Calculated properties

| Formula | Space group | Case | Theory | Remark | Result | experiment |
|---|---|---|---|---|---|---|
| monoclinic ordered Ta0.125Nb0.875P | P2/m, monoclinic | - | LAK | - | electronic DOS in a window of about ±0.4 eV centered on the Fermi energy 0.663 states/eV per atom | - |
| TaWSSe3 | Pm | +3% uniaxial strain along [100] | r²SCAN+D3(BJ) | - | electronic DOS in a window of about ±0.4 eV centered on the Fermi energy 0.297 states/eV per atom; energy relative to the unstrained structure 10.02 meV per atom; longitudinal stress in uniaxial tension (+) or compression (−) 5.219 GPa | - |
| InGaNAs | Pm | +1% biaxial strain in the (001) plane | GGA-PBEsol | - | electronic DOS in a window of about ±0.4 eV centered on the Fermi energy 0.110 states/eV per atom | - |
| Nb3WNi4Si4 | Pm | -2.4% biaxial strain in the (001) plane | LDA | - | electronic DOS in a window of about ±0.4 eV centered on the Fermi energy 0.582 states/eV per atom; energy relative to the unstrained structure 19.13 meV per atom; mean in-plane stress (negative in compression) -10.17 GPa | - |
| B2 MgY | Pm-3m, cubic | relaxed from Pmma | RPBE | - | electronic DOS in a window of about ±0.4 eV centered on the Fermi energy 1.067 states/eV per atom; Hill shear modulus 23.13 GPa; VRH Young's modulus 58.06 GPa; total energy with respect to the CsCl structure type 0.31 meV per atom; ν (Hill average) 0.255; isotropic aggregate V_P 4.619 km s⁻¹ | shear modulus 26.8 GPa (Voigt average from measured stiffnesses) |
| HfNbO4 | Pc | - | MS2 | - | electronic DOS in a window of about ±0.4 eV centered on the Fermi energy 0.394 states/eV per atom | - |
| V4Ni4GaSi3 | P-43m | - | GGA-PBE | doubtful | electronic DOS in a window of about ±0.4 eV centered on the Fermi energy 0.906 states/eV per atom; spin polarization near the Fermi level 62.64 % | - |
| trigonal ordered CuS0.5Se0.5 | P3m1, trigonal | - | rSCAN | - | electronic DOS in a window of about ±0.4 eV centered on the Fermi energy 0.341 states/eV per atom | - |
| trigonal NbGe2Sb | P3m1, trigonal | in the VGe2Sb lattice | r²SCAN+D3(BJ) | - | electronic DOS in a window of about ±0.4 eV centered on the Fermi energy 0.509 states/eV per atom | - |
| monoclinic HfTaSi4 | P2/c, monoclinic | - | GGA-PBEsol | - | electronic DOS in a window of about ±0.4 eV centered on the Fermi energy 0.249 states/eV per atom | - |
| Sc2Nb2AuAg | P1 | Cm order | GGA-PBEsol | - | electronic DOS in a window of about ±0.4 eV centered on the Fermi energy 0.805 states/eV per atom | - |
| NbMoS3Se | P3m1 | at 6 GPa | LDA (VWN) | doubtful | electronic DOS in a window of about ±0.4 eV centered on the Fermi energy 0.359 states/eV per atom | - |
| B1 hafnium mononitride | - | - | GGA-PBEsol | - | electronic DOS in a window of about ±0.4 eV centered on the Fermi energy 0.286 states/eV per atom | - |
| PdSe | P42/m | -3.6% uniaxial strain along [110], other dimensions held | r²SCAN | - | electronic DOS in a window of about ±0.4 eV centered on the Fermi energy 0.140 states/eV per atom | - |
| orthorhombic TiW2NbO8 | Pmmm, orthorhombic | +3% strain applied along the [010] axis | GGA-PBE | - | electronic DOS in a window of about ±0.4 eV centered on the Fermi energy 0.472 states/eV per atom; energy relative to the unstrained structure 14.34 meV per atom; longitudinal stress in uniaxial tension (+) or compression (−) 13.56 GPa | - |
| MnFePtNi9 | Amm2 | +1.5% uniaxial strain along [100] | GGA-PBEsol | - | electronic DOS in a window of about ±0.4 eV centered on the Fermi energy 1.132 states/eV per atom; spin polarization near the Fermi level -39.74 %; largest local spin magnetic moment μ_spin 3.139 μB; energy relative to the unstrained structure 1.156 meV per atom | - |
| ZrMoN2 | C2/m | - | GGA-PBE | doubtful: the average over energy may be far from the value at the Fermi level itself, and can even change the other way | electronic DOS in a window of about ±0.4 eV centered on the Fermi energy 0.396 states/eV per atom | - |
| hexagonal TaNbW2S4Se4 | P-6m2, hexagonal | - | GFN1-xTB (tight binding) | - | electronic DOS in a window of about ±0.4 eV centered on the Fermi energy 0.546 states/eV per atom | - |
| tetragonal Mo5Ge3 | I4/mcm, tetragonal | - | GGA-PBEsol | - | electronic DOS in a window of about ±0.4 eV centered on the Fermi energy 0.683 states/eV per atom | - |
| monoclinic HfTaC2 | C2/m, monoclinic | chemically ordered, C2/m | GGA-PBEsol | - | electronic DOS in a window of about ±0.4 eV centered on the Fermi energy 0.263 states/eV per atom | - |
| trigonal TaMo7N8 | P3m1, trigonal | - | GGA-PBE | - | electronic DOS in a window of about ±0.4 eV centered on the Fermi energy 0.445 states/eV per atom | - |
| monoclinic AlP2N3 | C2/m, monoclinic | biaxially strained by -1% in the (001) plane | rev-vdW-DF2 | doubtful | electronic DOS in a window of about ±0.4 eV centered on the Fermi energy 0.174 states/eV per atom | - |
| NaO3 | I4/mcm | - | GGA-PBE | doubtful: the average over energy may be far from the value at the Fermi level itself, and can even change the other way | electronic DOS in a window of about ±0.4 eV centered on the Fermi energy 0.555 states/eV per atom | - |
| monoclinic In3Ga3Sb2As4 | Pm, monoclinic | - | vdW-DF | doubtful | electronic DOS in a window of about ±0.4 eV centered on the Fermi energy 0.070 states/eV per atom | - |